Compound  Symmetry  Case  Functional  Remark  Result
beta-Ga2O3  C2/m  Li on Ga's site next to Sn on Ga's site, charge -1, on the Ga site with 6 O at 1.94 to 2.07 Å, atom: Li with 6 O at 1.98 to 2.32 Å, part of the defect  r²SCAN ΔSCF  such values missed their lab check, which had only other elements  Li 1s core-level binding energy shift relative to substitutional Li on the Ga site in charge state -2 0.42 eV; initial-state Li 1s binding-energy shift with respect to the Li_Ga defect with charge -2 0.43 eV; Li 1s XPS shift due to final-state effects (referenced to lithium substituting for gallium in the -2 charge state) -0.01 eV
bare, distorted (100) surface of cubic TaN  -  surface Ta atom (bonded to 5 N, and to N of the adsorbate; 0.3 Å below the adsorbate-free surface's top heavy atom) beside intact adsorbed NO, coverage = 0.65/nm2  r²SCAN+rVV10  the thin slab distorts; the surface is metastable, as it has a lower form; a bond of the surface opens  length of the shortest tantalum–nitrogen bond 2.22 angstrom; longest Ta–N bond 2.47 angstrom; tantalum–nitrogen bond distance to the adsorbate 1.83 angstrom
gas-phase dissociative ionization e⁻ + ScCl2(NMe2) → ScCl(NMe2)⁺ + Cl + 2 e⁻  -  -  ωB97M-V//ωB97X-D3(BJ)  not checked against measurements  thermodynamic energy threshold E_thr at 0 K 11.40 eV
hydroxylated α-cristobalite SiO2(101) (single silanols, 4.9 OH/nm²)  -  O atom (in C3H9O4Si; bonded to C and Si; accepting an H bond from O) of the adsorbed product of the step O-SiHMe(OEt)* + O3 → O-SiH(OEt)(OOOMe)* (earlier: SiHMe(OEt)2 binds at O-H and loses OEt as EtOH), coverage = 0.61/nm2  r²SCAN+rVV10  the product may have lower forms  bond length d(O-C) 1.44 angstrom; bond length d(O-Si) 1.63 angstrom; H···acceptor distance of the hydrogen bond accepted from O 1.68 angstrom; vertical distance above the highest heavy atom of the adsorbate-free surface 1.3 angstrom
non-crystalline In–Ga–Zn oxide with [In]:[Ga]:[Zn] = 2:1:3  -  O atom (bonded to 1 In, 1 Ga and 1 Zn; 2.66 Å from the defect) at interstitial H (charge -1; as H on metal; nearest metals Zn at 1.7 Å, Zn at 1.8 Å, Zn at 1.9 Å, Ga at 3.5 Å and In at 3.5 Å)  HSE06 on r²SCAN geometries  such values missed their lab check; a learned potential made the glass; usually not the lowest form at this charge; includes a lasting rearrangement of the glass  nuclear quadrupole coupling constant C_Q of ¹⁷O 5.12 MHz
InP (indium phosphide)  F-43m, cubic  ordered alloy with Al on 1 of 8 In sites, In7AlP8 (F-43m), uncharged cell, pure shear stress on (111) along [11-2], other stresses zero  r²SCAN  -  deformation energy (42% strain in shear) 236.2 meV/atom; deformation energy (45.5% strain in shear) 263.0 meV/atom
non-crystalline In–Ga–Zn oxide with [In]:[Ga]:[Zn] = 1:3:6  -  Zn atom (bonded to 5 O at 1.93 to 2.41 Å), defect-free, melt-quenched sample 6  r²SCAN  such values missed their lab check; a learned potential made the glass  ⁶⁷Zn NMR quadrupolar coupling parameter C_Q 18.0 MHz; electric field gradient asymmetry parameter 0.71
AlCl3 adsorbate on gamma-TiAl(110) (Al termination) precovered with I at 6.6 nm⁻²  -  cell cross-section 1.37 nm^2  r²SCAN+rVV10//rev-vdW-DF2  may include a further rebuilding of the surface; the slab's lower magnetic state isn't used; a rough estimate, and no saddle; the path's top lies elsewhere  adlayer penetration energy, referenced to the gas-phase molecule 1.08 eV
AlH3(N(CH3)3) on Al-precovered Rh(111), 11.9 Al per nm²  -  cell cross-section 1.01 nm^2  optB88-vdW//rev-vdW-DF2  the same calculation in rev-vdW-DF2 missed its lab check on clean surfaces; the search may have missed a lower arrangement of the layer  surface binding energy of the adsorbate, Eb (negative if bound) -1.66 eV
a C dangling bond (backed by three Si, a C adatom over a second-layer C) with added F near the interface of nitrided SiO2 on the polar faces of 4H-SiC  -  0.4 Å into the amorphous SiO2 from interface 1, the Si face, (0001), of 4H-SiC against nitrided SiO2  HSE06  one site in one model  total spin magnetic moment (q = 0) 0.00 μ_B; shortest bond distance from the F atom, to a neighbouring C, charge state 0 1.345 angstrom; net atomic charge on the F atom from IAO population analysis, charge state 0 -0.26 e
cubic AlAs (aluminum arsenide)  F-43m, cubic  recoiling Al atom, 144-atom simulation box at 0 K, 4 bonded As neighbours, impulse along [1 1 0.17] at 28° to the direction towards one of them, Al atom 4.0 Å forward along the recoil axis and 0.5 Å off it  r²SCAN molecular dynamics  -  maximum PKA displacement at a recoil energy of 17.2 eV 5.20 angstrom
surface reaction Hf(NH2)I4_ads → HfI4_ads + NH2_ads at the Hf/N-terminated (100) surface of HfN  -  -  optB88-vdW//rev-vdW-DF2  the same calculation in rev-vdW-DF2 missed its lab check  forward barrier Ea,fwd, referenced to the adsorbed reactant 1.00 eV
C  Fd-3m  O on C's site, charge +2  r²SCAN + T-matrix  not checked against measurements  lowest phonon resonance frequency (sharp or broad resonance) in the scattering phase shifts 8.3 THz
(2×1) Si(100) with one chlorine atom chemisorbed on each atom of the surface dimers  -  etch step Cl2(g) → Cl (held as an anion, near the surface but with no covalent bond to it) + Cl (on the site's own Si and its neighbour Si), with the surface's Si-Si parted (the first reaction of Cl2 near the Si-Ge back bond of (*Ge)(*Si)(*SiCl)SiCl; Ge in place of one of the site's Si neighbours), supercell cross-section 1.18 nm²  r²SCAN+rVV10  -  TS bond distance of the Cl–Cl bond cleaved in the reaction 2.12 angstrom
gas-phase protolysis Ni(dmap)2 + CH3OH → Ni(CH3O)(dmap) + Hdmap  -  Hdmap: 1-dimethylamino-2-propanol, dmap: 1-dimethylamino-2-propoxide  transition-state theory with Eckart tunneling on ωB97M-V//ωB97X-D3(BJ) (ωB97X-V for some structures)  this method missed its lab check on rates; in ωB97M-V at 300 °C it's limited by the products' separation, so only an upper bound; needs a change of spin, so may be far slower; another path, which needs no crossing of spins, may set the rate; overstated, as the saddle lies below the reactants  log_10(reactive collisions/total collisions) at 100 °C for the triplet path in the high-P limit -8.7; log_10(reactive collisions/total collisions) at 200 °C for the triplet path in the high-P limit -6.1; log_10(reactive collisions/total collisions) at 300 °C for the triplet path in the high-P limit -4.5; log_10(reactive collisions/total collisions) at 400 °C for the triplet path in the high-P limit -3.3
amorphous Si2N2O surface with 1.7 NH2/nm², 3.4 OH/nm² and 3.4 NH/nm²  -  etch step (*NH)2(*O)Si(OH) + HF(g) → (*NH)2SiF(OH) + *OH (HF breaking the Si-O back bond), reacting Si: initial d(Si-O) = 1.62, 1.66 Å, d(Si-N) = 1.70, 1.73 Å, 1.66 Å bond broken, 1.18 nm² supercell  r²SCAN+rVV10  this method missed its lab check on barriers; a higher saddle may lie on the way; its edge-sharing tetrahedra may be unusually reactive; one patch of a glass that a learned potential made; one site of one small amorphous model; the product has a lower form; the surface is metastable, as it has a lower form  energy barrier for the reverse reaction 1.42 eV
am-In2O3  -  O atom (bonded to 4 In; 2.69 Å from the defect) at an O vacancy (charge +2; the missing O was bonded to 3 In; nearest metals In at 2.2 Å, In at 2.3 Å, In at 2.4 Å, In at 3.1 Å and In at 3.2 Å)  r²SCAN  not checked against measurements; a learned potential made the glass; without the cell's charged background, about 0.2 eV higher per unit of positive charge; with the core hole its sign may differ  initial-state O 1s binding energy relative to the average for oxygen in the defect-free film 0.62 eV; O 1s binding energy shift in the initial-state approximation, relative to the same atom without the defect 0.47 eV
amorphous Ga-Zn oxide (Ga:Zn = 1:1)  -  Zn atom (bonded to 4 O; 2.60 Å from the defect) at interstitial H (charge +1; as a hydroxyl; nearest metals Ga at 2.4 Å, Zn at 2.6 Å, Zn at 2.9 Å, Ga at 3.2 Å and Zn at 3.2 Å)  LAK on r²SCAN geometries  such values missed their lab check; a learned potential made the glass; includes a lasting rearrangement of the glass  ⁶⁷Zn NMR quadrupolar coupling parameter C_Q 31.4 MHz
non-crystalline In–Ga–Zn oxide with [In]:[Ga]:[Zn] = 1:2:1  -  Ga atom (neighbours O at 1.85, 1.92 and 1.92 Å; H at 1.53 Å; nearest metal Ga at 2.94 Å; 1.53 Å from the defect) at interstitial H (charge -1; as H on metal; nearest metals Ga at 1.5 Å, Zn at 2.3 Å, Ga at 3.1 Å, Ga at 3.2 Å and Ga at 3.2 Å)  LAK ΔSCF on r²SCAN geometries  not checked against measurements; a learned potential made the glass; usually not the lowest form at this charge; without the cell's charged background, about 0.2 eV higher per unit of positive charge  Ga 2p chemical shift in binding energy, referenced to the average of all Ga sites in the defect-free film 0.32 eV
bare AlN(10-10)  -  ordered monolayer of the carboxylic acid C3H6O2 (R-COOH → RCOO* + H*, R = ethyl, H* on a surface anion), 4.32 molecules per nm², 2 per cell  BEEF-vdW on rev-vdW-DF2 geometries  this kind of calculation missed its lab check; such changes were mostly too negative  ΔWF upon coating (vacuum-level offset, band bending not included) -0.76 eV
As at the Σ3 (111)[1-10] symmetric tilt grain boundary in bcc Mo  -  one solute atom per 0.69 nm²  RPBE  the same calculation in r2SCAN missed its lab check  E_seg,min (from a bulk Mo substitutional site, negative if bound) -1.11 eV
zinc-blende CdTe  F-43m  vacancy of Cd, net spin 1 μB at charge -1 and 0 μB at charge -2  DD-r²SCAN + one-dimensional multiphonon theory with HSE06 coupling  one charge is never the lowest (negative U); from an extrapolated curve; such values missed their lab check badly, and real capture can be far faster  σp (direct multiphonon, 300 K, q = -2) 9.3e-15 cm²
ZrC  Fm-3m  Sn migration by the vacancy mechanism, on Zr's site, paired with a vacancy of Zr, rich limits set by the pure elements or spontaneous vacancies, ignoring other compounds  RPBE on r²SCAN geometries  the same calculation in r2SCAN missed its lab check; a lower path may be missing; diffusion in real samples may be far faster  diffusion activation energy at the equilibrium vacancy concentration under Zr-rich conditions 9.57 eV; diffusion activation energy at the equilibrium vacancy concentration under C-rich conditions 8.69 eV
Si3≡Si• dangling bond near the HfSiO4/Si(001) interface  -  0.5 Å into the Si from interface 2, the lower (001) face of Si against HfSiO4, total charge 0, reaction: Si-H + H2O → Si-OH + H2  RPBE  one path at one site in one model; not checked against measurements  EIS − [E(neutral passivated site) + E(H2O, gas)] 0.56 eV; E(TS) w.r.t. isolated passivated site (q = 0) + gas-phase H2O 1.72 eV; E_final − [E(isolated neutral passivated site) + E(H2O, gas)] 0.04 eV
amorphous Ga-Zn oxide (Ga:Zn = 1:5)  -  O atom (bonded to 1 Ga and 3 Zn; to 1 Ga and 2 Zn without the defect; 2.50 Å from the defect) at an O vacancy holding two H (charge +2; as one H on metal and a hydroxyl; the missing O was bonded to 1 Ga and 3 Zn; nearest metals Ga at 1.7 Å, Zn at 2.1 Å, Zn at 2.1 Å, Zn at 2.3 Å and Zn at 3.4 Å)  r²SCAN  such values missed their lab check; a learned potential made the glass  nuclear quadrupole coupling constant C_Q of ¹⁷O -3.35 MHz; electric field gradient asymmetry parameter 0.82
Co on Si sites of the (101) twin boundary in the C54 polymorph of TiSi2  -  1.24 solute atoms per nm², with a the shortest axis and c the longest  r²SCAN  the functionals differ on the solute's moment  magnetic moment of the Co solute 1.56 μ_B
neutral Ge–O bond hydrolysis in Ge(OH)3–OGe(OH)3 (GeO2 cluster model) in water  -  without additional explicit water molecules, etchant 1 mol L⁻¹, direct path (no adduct)  PBE0-D3(BJ)/SMD//B3LYP-D4  this method missed its lab check; the change with temperature is unreliable  log10 of the Eyring rate constant per bond (s⁻¹) in pure water at 80 °C -2.9; log10 of the Eyring rate constant per bond (s⁻¹) in pure water at 160 °C -1.0
hydroxylated m-HfO2(001) slab with 7.6 bridge-bonded OH per nm² of surface  -  surface Hf atom (bonded to 6 O, and to O of the adsorbate; 1.1 Å below the adsorbate-free surface's top heavy atom) beside intact adsorbed iPrOH, coverage = 0.95/nm2  PBEsol ΔSCF on r²SCAN+rVV10 geometries  its lab check passed, but had no case like this; less sure for a transition metal in a compound  Hf 4f7/2 chemical shift referenced to the substrate's own Hf 4f7/2 line 0.05 eV
non-crystalline In-Ga oxide of metal composition In:Ga = 1:2  -  Ga atom (bonded to 4 O at 1.83 to 1.87 Å) (the lower in coupling of 2 such), defect-free, melt-quenched sample 6  HSE06 on r²SCAN geometries  such values missed their lab check; a learned potential made the glass  ⁷¹Ga quadrupolar coupling constant C_Q -13.6 MHz
interstitial O atom in the vicinity of the a-Al2O3/a-InGaZn4O7 interface  -  4.3 Å into the amorphous InGaZn4O7 from interface 1, bonded to 1 Ga + 1 In + 2 Zn at charge 0, bonded to 2 Al + 1 In + 1 Zn at charge -2  r²SCAN  one site in one model; a metastable level in HSE06; the glass itself may hold the carrier; the defect moves or rebonds away from this site; its depth differs with its charge; the same calculation in HSE06 missed its lab check  (0/-1) charge transition level above the VBM of amorphous InGaZn4O7 1.22 eV
α-AlF3(01-12) at its sixfold site  -  reaction Al* + 3 F* + 2 NH3(g) → Al vacancy + AlF3(NH3)2(g) at a top Al atom (originally bonded to 6 F), 1.92 nm² cell  rev-vdW-DF2//r²SCAN+rVV10  not checked against measurements  energy change of the overall reaction per etched atom 2.26 eV
elementary step HCOOH(ad) → COOH(ad) + H(ad) on acac-modified Ir(111) (ligand density 3.1 nm⁻²)  -  1.61 nm² cell, acac: acetylacetonate  RPBE//rev-vdW-DF2  the layer rearranges into a lower form than its reference; the layer has a lower arrangement that the search missed; counts from the reactant's rearranged layer; the top may be too high, as its layer is in a higher form than the reactant's; the search may have missed a lower arrangement of the layer  forward barrier Ea,fwd, referenced to the adsorbed reactant 2.16 eV